Calculated properties

| Crystal | Space group | Functional | Remark | net magnetization [μ_B/atom] |
|---|---|---|---|---|
| rock-salt CrN | Fm-3m | DFT-r2SCAN | - | 0.00 |
| rhombohedral BaIn2Se6Zr | R-3m | DFT-r2SCAN | - | 0.00 |
| triclinic Ba5Na2Si32Sr10 | P1 | DFT-r2SCAN | - | 0.00 |
| Co7Pd2S8 | R3m | DFT-r2SCAN | - | 0.01 |
| hexagonal CuKTe | P63/mmc | r2SCAN+rVV10 | - | 0.00 |
| tetragonal In2S2Te | I41md | r2SCAN+rVV10 | - | 0.00 |
| W2NiC2 | Imm2 | DFT-r2SCAN | the magnetic order is undecided | 0.12 |
| delafossite CuInO2 | R-3m | r2SCAN+U+rVV10 | - | 0.00 |
| trigonal Hf2NPSe | P-3m1 | r2SCAN+rVV10 | - | 0.00 |
| orthorhombic NiSb5V3 | Pmma | r2SCAN+rVV10 | - | 0.00 |
| hexagonal Co3W | P-6m2 | DFT-r2SCAN | - | 0.00 |
| trigonal tripotassium sodium diselenate | - | DFT-r2SCAN | - | 0.00 |